[DFT-PBEsol] hexagonal Sc3SnN2 [P6_3/mmc, No. 194], at 6 GPa (remark: doubtful): extinction coefficient at 589 nm = 3.085
[DFT-PBEsol] orthorhombic Ga4AlP2As3 [Imm2, No. 44], (010) in-plane biaxial strain of +2.4%, no out-of-plane cell relaxation (remark: doubtful): extinction coefficient at 589 nm = 0.671
[DFT (LDA)] Sn2BiAsSe2S3 [Cm] (remark: doubtful): extinction coefficient at 589 nm = 3.565
[SCAN] tetragonal W3CrO12 [I4mm, No. 107], keeping the W3MoO12 lattice (remark: doubtful): extinction coefficient at 589 nm = 1.264
[DFT-HSE06] Tl4CdHgSi2Te8 [P-42m] (remark: doubtful): extinction coefficient at 589 nm = 0.743
[SCAN] monoclinic In3PAsSb [Pm, No. 6], -3.6% axial strain along [100] at fixed cross-section (remark: doubtful): extinction coefficient at 589 nm = 1.078
[LAK] orthorhombic W5V3 [Cmmm, No. 65] (remark: doubtful): extinction coefficient at 589 nm = 3.571
[r2SCAN+D3(BJ)] monoclinic Ga3SbSe2Te4 [Pm, No. 6] (remark: doubtful): extinction coefficient at 589 nm = 1.418
[BEEF-vdW] trigonal In2AlN2As [P3m1, No. 156]: extinction coefficient at 589 nm = 2.422, extinction coefficient at 193 nm = 1.365
[GW (G0W0@r2SCAN)] orthorhombic CuCd2GaTe4 [Pmn2_1, No. 31] (remark: doubtful): extinction coefficient at 589 nm = 0.306
[DFT-PBEsol] tetragonal BaLuCuFeO5 [P4mm, No. 99] (remark: not the ground state; doubtful: two programs disagree under PBEsol): extinction coefficient at 589 nm = 0.789
[DFT-r2SCAN] orthorhombic CrMn3Ni2 [Amm2, No. 38], biaxially strained by +2.4% in the (001) plane (remark: doubtful: two programs disagree under PBEsol): extinction coefficient at 589 nm = 5.527, extinction coefficient at 193 nm = 2.098
[DFT-r2SCAN] hexagonal Na2TaVS4 [P-6, No. 174] (remark: doubtful: two programs disagree under PBEsol): extinction coefficient at 589 nm = 2.046
[DFT-r2SCAN] orthorhombic Mo3PtB4 [Pmmm, No. 47], +1.5% [100] uniaxial strain (remark: doubtful: two programs disagree under PBEsol): extinction coefficient at 589 nm = 3.790, extinction coefficient at 193 nm = 2.320
[TPSS] 4H-germanium, [11-20]–[1-100] shear strain: +4.5%: extinction coefficient at 589 nm = 2.010, refractive index at 193 nm = 0.793, extinction coefficient at 193 nm = 2.559; vs experiment: unstrained Ge (amorphous): refractive index = 4 (long-wavelength limit)
[SCAN] cubic LaSn2TaO6 [Fm-3m, No. 225] (remark: doubtful): extinction coefficient at 589 nm = 0.191
[DFT-HSE06] orthorhombic InGa3PSb3 [Amm2, No. 38], biaxially strained by +1.5% in the (100) plane (remark: doubtful): extinction coefficient at 589 nm = 0.977
[DFT-r2SCAN] tetragonal ScCoC2 [P4/nmm, No. 129] (remark: doubtful: two programs disagree under PBEsol): extinction coefficient at 589 nm = 2.982, extinction coefficient at 193 nm = 1.771
[DFT-HSE06] orthorhombic TiSe2 (titanium diselenide) [Pbcn, No. 60], keeping the PbSe2 lattice (remark: doubtful): extinction coefficient at 589 nm = 1.799
[DFT-PBEsol] PbSe2 [Pbcn] (remark: doubtful): extinction coefficient at 589 nm = 1.697
[DFT-r2SCAN] Hf2Ta6SiGe3 [C2] (remark: doubtful: two programs disagree under PBEsol): extinction coefficient at 589 nm = 2.721
[DFT-PBEsol] TaP [I41md], +3% biaxial strain in the (100) plane (remark: doubtful: two programs disagree under PBEsol): extinction coefficient at 589 nm = 2.528
[DFT-r2SCAN] Ti4Co3IrAs4 [P-43m] (remark: doubtful: two programs disagree under PBEsol): extinction coefficient at 589 nm = 0.564
[DFT-PBEsol] monoclinic Ag4C4N4Te3S [Pm, No. 6], biaxially strained by +1.5% in the (001) plane (remark: doubtful): extinction coefficient at 589 nm = 0.157